Hf3Nb3Ru4Ir2 (P4/mmm) was studied in HSE06 hybrid DFT, where its density of states within about 0.4 eV of the Fermi level equals 0.714 states/eV per atom.
Within DFT-LDA, MnSnSe4 (No. 10) (+−+− spin arrangement) (remark: doubtful) is found to have an energy relative to the parallel start of 49.42 meV per Mn atom.